Computed values

compound  space group  system  theory  remark  formation energy relative to that of interstitial O next to a vacancy of Al [eV]
PtAl2  Fm-3m  O at a vacancy of Pt near Pt on Al's site  DFT (r2SCAN)  not checked against measurements  -1.06
Cu3Al  Pmmn  O at a vacancy of Cu near Cu on Al's site, with the a axis shorter than b  DFT (r2SCAN)  not checked against measurements  -0.67